Computed values

When MgYAlSi2 in No. 156 is calculated with HSE, the computed energy gap is 0.00 eV. We ran HSE on RbYO2 in P63/mmc and found that its computed energy gap is 5.34 eV. We ran ωB97X on SrHfN2 in No. 129 (on the lattice of SrTiN2) and found that its computed energy gap is 7.00 eV. When MnFeB2 in No. 38 (+1.5% biaxial strain in the (001) plane) is calculated with GGA-PBEsol, the computed energy gap is 0.00 eV. When YAsO3 in No. 160 (on the lattice of InAsO3) is calculated with DD-PBE0, the computed energy gap is 6.57 eV. When Cs3RbPd2Te2Se2 in P1 is calculated with HSE, the computed energy gap is 1.50 eV. When Cs3RbAu2P2 in No. 6 (+1.5% biaxial strain in the (001) plane) is calculated with r2SCAN0, the computed energy gap is 2.22 eV. When silicon ditelluride in No. 122 is calculated with LC-ωPBE, the computed energy gap is 6.10 eV. We ran evGW0@r2SCAN on Au2GeS3 in No. 9 and found that its computed energy gap is 0.93 eV. When PbSi3 in No. 12 is calculated with r2SCAN-L, the computed energy gap is 0.00 eV. When Hf2TiPt9 in No. 164 (-2.25% biaxial strain in the (0001) plane) is calculated with HSE, the computed energy gap is 0.00 eV. We ran evGW@r2SCAN on β-selenium dioxide in No. 26 (+1.6% biaxial strain in the (001) plane) and found that its computed energy gap is 6.21 eV.